Simulation summary

When Mo5W3N8 [#187] (P = 2 GPa) is calculated with PBEsol, the density of states within about 0.4 eV of the Fermi level is 0.382 states/eV per atom.
We ran LDA on Pt8Ge3Si [#187] and found that its density of states within about 0.4 eV of the Fermi level is 0.445 states/eV per atom.
When TaZr2HfO8 [#21] is calculated with LDA (remark: doubtful), the density of states within about 0.4 eV of the Fermi level is 0.296 states/eV per atom.
We ran PBE+D3(BJ) on V2Hf3Se10 [#164] (under biaxial strain of +3% in the (0001) plane, other dimensions fixed) (remark: doubtful) and found that its density of states within about 0.4 eV of the Fermi level is 0.586 states/eV per atom, its largest spin moment on one atom is 0.000 μB, its energy relative to the unstrained cell is 45.91 meV/atom and its spin polarisation near the Fermi level is 69.94 %.
We ran PBE on GeSi8C3 [#8] (+1% axial strain in the [001] direction) and found that its density of states within about 0.4 eV of the Fermi level is 0.130 states/eV per atom.
We ran PW91 on Ni7Co2Fe3 [#115] (under biaxial strain of +2.4% in the (001) plane, other dimensions fixed) and found that its density of states within about 0.4 eV of the Fermi level is 0.764 states/eV per atom, its spin polarisation near the Fermi level is -56.40 % and its largest spin moment on one atom is 2.915 μB.
We ran PBE+D3(BJ) on TaVSe4 [#187] (treated as non-magnetic) (remark: doubtful) and found that its density of states within about 0.4 eV of the Fermi level is 0.728 states/eV per atom.
When SnSi5C4Ge2 [P3m1] (+1.5% biaxial strain in the (10-10) plane) is calculated with TPSS, the density of states within about 0.4 eV of the Fermi level is 0.172 states/eV per atom.
We ran LDA+U on Sr3HfMn2O9 [P4mm] and found that its density of states within about 0.4 eV of the Fermi level is 0.332 states/eV per atom and its largest spin moment on one atom is 3.139 μB.
We ran r²SCAN on layered perovskite Sr2MoO4 [I4/mmm] and found that its density of states within about 0.4 eV of the Fermi level is 0.337 states/eV per atom.
When Mn2IrBa3O9 [#160] (under biaxial strain of -4.5% in the (0001) plane, other dimensions fixed) is calculated with PBEsol (remark: doubtful), the density of states within about 0.4 eV of the Fermi level is 0.296 states/eV per atom and the spin polarisation near the Fermi level is -37.58 %.
When W2VTaS8 [#25] (using the TaNbW2S8 cell parameters) is calculated with r²SCAN, the density of states within about 0.4 eV of the Fermi level is 0.156 states/eV per atom, the spin polarisation near the Fermi level is -34.99 % and the largest spin moment on one atom is 1.283 μB.
We ran LDA on Ti2NbC2Si [#187] (remark: doubtful: the average over energy may be far from the value at the Fermi level itself, and can even change the other way) and found that its density of states within about 0.4 eV of the Fermi level is 0.370 states/eV per atom.
We ran PW91 on Nb2Hf4CN5 [#164] and found that its density of states within about 0.4 eV of the Fermi level is 0.252 states/eV per atom.
When WTaSe4 [#164] (+1.6% axial strain in the [1-100] direction) is calculated with SCAN, the density of states within about 0.4 eV of the Fermi level is 0.335 states/eV per atom.
When VW2Ti3N6 [#38] is calculated with TPSS, the density of states within about 0.4 eV of the Fermi level is 0.399 states/eV per atom.
When Cu5In3O4 [#12] is calculated with PBE+D3(BJ) (remark: doubtful: the average over energy may be far from the value at the Fermi level itself, and can even change the other way), the density of states within about 0.4 eV of the Fermi level is 0.177 states/eV per atom.
We ran LDA on alpha-domeykite (tricopper arsenide) and found that its density of states within about 0.4 eV of the Fermi level is 0.247 states/eV per atom.
We ran WC on Ti4Ni4GeSi3 [Pm] and found that its density of states within about 0.4 eV of the Fermi level is 0.534 states/eV per atom.
When HfZrV2S8 [P2/m] (spins ferromagnetic) is calculated with PBE+D3(BJ), the density of states within about 0.4 eV of the Fermi level is 0.490 states/eV per atom, the spin polarisation near the Fermi level is 68.03 % and the largest spin moment on one atom is 1.049 μB.
When Ru11Mo [Pmm2] is calculated with PBE, the density of states within about 0.4 eV of the Fermi level is 0.864 states/eV per atom.
We ran r2SCAN+rVV10 on Mo3AlC2 [P63/mmc] (+2.4% biaxial strain in the (0001) plane) and found that its density of states within about 0.4 eV of the Fermi level is 0.710 states/eV per atom.
When AuCuMn2Sb2 [Cm] (-0.5% uniaxial strain along [001]) is calculated with PBE, the density of states within about 0.4 eV of the Fermi level is 0.352 states/eV per atom, the largest spin moment on one atom is 4.059 μB, the energy relative to the unstrained cell is 0.099 meV/atom and the uniaxial stress, positive in tension is -0.269 GPa.
When TaCoAl2 [Fmmm] (-0.8% uniaxial strain along [010]) is calculated with PBEsol, the density of states within about 0.4 eV of the Fermi level is 0.934 states/eV per atom, the largest spin moment on one atom is 0.968 μB, the energy relative to the unstrained cell is 0.650 meV/atom and the uniaxial stress, positive in tension is -1.893 GPa.